{"compound": "germanium (100)-(2×1) surface with one SH group and one hydrogen atom per dimer and the groups lined up on one side of the row", "system": "band of the Ge-S stretch of SH bonded to Ge (3 modes per cell) at the reacting site before the step S-H* + Hf(NMe2)4 → S-Hf(NMe2)3* + HNMe2, cell area 1.3 nm²", "method": "DFT-PBEsol", "remark": "not checked against measurements", "surface-normal component of the infrared intensity per cell [km/mol]": 15}
{"compound": "O/Ru(0001) at θ = 1/4 ML, hcp hollow sites, (2×2)", "system": "band of the wag of CH2 bonded to C and Ru (mixed with the bend of CH bonded to two C and Pt; one mode per cell) at the reacting site after the step Pt(MeCp)Me3 → C9H15Pt* + H* (Pt(MeCp)Me3 dissociates at a C-H bond of the ring's methyl), cell area 1.0 nm²", "method": "r2SCAN+rVV10", "remark": "not checked against measurements; the product may have lower forms", "surface-normal component of the infrared intensity per cell [km/mol]": 1.9}
{"compound": "hydroxylated monoclinic HfO2(-111), with 2.3 terminal OH and 2.3 bridging OH per nm²", "system": "band of the antisymmetric In-C stretch of CH3 bonded to In (one mode per cell) at the reacting site after the step O-H* + InMe3 → O-InMe2* + CH4, 1.3 nm² cell", "method": "rev-vdW-DF2", "remark": "not checked against measurements; the product may have lower forms", "surface-normal component of the infrared intensity per cell [km/mol]": 0.1}
{"compound": "(101)-oriented alpha-cristobalite SiO2 with 4.9 Q3 Si-OH surface sites per nm²", "system": "band of the rock of CH3 bonded to C (mixed with the rock of CH2 bonded to C and N; the 4th highest in wavenumber of 7 such; 3 modes per cell) at the reacting site after the step O-H* + Hf(NEt2)4 → O-Hf(NEt2)3* + HNEt2, cell area 1.6 nm²", "method": "DFT-PBEsol", "remark": "not checked against measurements; the product may have lower forms", "surface-normal component of the infrared intensity per cell [km/mol]": 1.3}
{"compound": "clean Si(001)-(2×1) surface", "system": "band of the bend of SiH bonded to C and two Si (mixed with the C-Si stretch of SiH2 bonded to C and Si; skeletal bend at C bonded to four Si; the highest in wavenumber of 3 such; one mode per cell) at the reacting site after the step Si2H6(g) → Si2H5* + H* (at the two atoms of one dimer (bare Si and bare C)), cell area 2.4 nm²", "method": "rev-vdW-DF2", "remark": "not checked against measurements; the product may have lower forms", "surface-normal component of the infrared intensity per cell [km/mol]": 2.2}
{"compound": "bare Mo(110)", "system": "band of the bend of CH bonded to two C and two Mo (mixed with the bend of CH bonded to two C and Mo; the 2nd highest in wavenumber of 5 such; 2 modes per cell) at the reacting site after the step C5H5* → C5H4* + H* (earlier: Cp is adsorbed alone), 1.1 nm² cell", "method": "DFT-PBEsol", "remark": "not checked against measurements; the product may have lower forms", "surface-normal component of the infrared intensity per cell [km/mol]": 0.9}
{"compound": "amorphous InGaZnO4 surface model (OH coverage = 6.9 nm⁻²)", "system": "band of the Ga-O stretch of OH bonded to Ga (mixed with the Sn-O stretch of O bonded to Ga, In and Sn; Ga-O stretch of O bonded to Ga, In and Sn; 2 modes per cell) at the reacting site after the step O-SnMe3* + H2O → O-SnMe2(OH)* + CH4 (earlier: SnMe4 binds at O-H and loses Me as CH4), cell area 1.2 nm²", "method": "DFT-PBEsol", "remark": "not checked against measurements; one small patch, and a learned potential made the glass; another conformer than in r2SCAN+rVV10; the product may have lower forms; rough, from few k-points", "infrared band strength per cell, summed over the two in-plane axes [km/mol]": 120}
{"compound": "β-Si3N4(0001) (NH2: 6.0 nm⁻², NH: 6.0 nm⁻²)", "system": "band of the bend of NH bonded to two Si (mixed with the bend of CH bonded to two C and Ru; 2 modes per cell) at the reacting site after the step N-H* + Ru(EtCp)(dmpd) → N-Ru(EtCp)* + Hdmpd (dmpd = 2,4-dimethylpentadienyl), cell area 1.5 nm²", "method": "DFT-PBEsol", "remark": "not checked against measurements; the product may have lower forms; rough, from few k-points", "infrared band strength per cell, summed over the two in-plane axes [km/mol]": 190}